Computed values

| Formula | Space group | Case | Method | (1+/0) CTL above the VBM [eV] | (0/1-) CTL above the VBM [eV] |
|---|---|---|---|---|---|
| ordered Hf0.5Zr0.5O2 | Pc | Ta-Sc pair (TaHf–ScHf), modeled as an ordered alloy | PBE0 | 0.96 | 5.21 |